First-principles data

## wurtzite zinc(II) sulfide(10-10) slab, 16.4 Å film
DFT-PBE results
electron affinity χ: 3.7 eV
lab value: ZnS (phase not stated): electron affinity 3.9 eV (300 K)

## zinc blende cadmium(II) telluride(110) slab [F-43m], 9.1 Å film
DFT-r2SCAN results
E_vac − E_VBM: 5.6 eV
lab value: ionisation energy 5.78 eV ((110) face, photothreshold)

## tetragonal AlBAs2 [P-4m2], neutral B vacancy (V_B), 32-atom cell
DFT-PBE results
average outward relaxation of the first-neighbor shell around the defect: 0.021 Å
greatest distance moved by any host atom: 0.155 Å

## trigonal yttrium scandium gallium nitride (YScGaN3) [P3m1], substitutional Cd on the Sc site (Cd_Sc), 1 in 4
DFT (LDA) results
remark: doubtful: it includes the strain energy of another functional's geometry
substitutional energy: 6.3 eV

## Nb2CN [C2/m], (100) surface, 20.0 Å film
DFT-PBE results
electronic density of states near the Fermi level (within about 0.2 eV): 0.382 states/eV per atom

## rhombohedral In2CN [R-3m], neutral N vacancy (V_N), 28-atom cell
PW91 results
electronic density of states near the Fermi level (within about 0.4 eV): 0.365 states/eV per atom

## zinc blende beryllium monosulfide [F-43m], neutral Be vacancy (V_Be), 54-atom cell
DFT-r2SCAN results
net μ_spin per cell: 2 μB
highest spin magnetic moment among all atomic sites: 0.201 μB

## CdZn4Se5 [I-4m2], (100) surface, 6.2 Å film
DFT (LDA) results
electron affinity χ: 4.0 eV

## trigonal Hf4TaS6Te4 [P-3m1], substitutional I on the Te site (I_Te) (site 2 of 2), 1 in 16
rVV10 results
substitutional energy: -0.4 eV

## Pb2TeS [P4/mmm], (110) surface, 12.6 Å film
DFT (LDA) results
remark: doubtful: it includes the strain energy of another functional's geometry
surface energy per unit area: 0.2 J/m2

## Ag2Se [P212121], Te substituting for Se, 1 in 8
DFT-PBEsol results
unit-cell parameter a: 4.489 Å
cell length b: 6.948 Å
c-axis length: 7.483 Å
average distance from the dopant site to its 6 nearest neighbors: 2.799 Å
change in average atomic volume: 2.071 %

## monoclinic In3Al3AsSb5 [Pm], neutral As antisite on the Sb site (As_Sb) (site 4 of 5), 24-atom cell, from the pure elements
PET-OMAD-S (machine-learned potential) results
defect formation enthalpy ΔH_f: -0.3 eV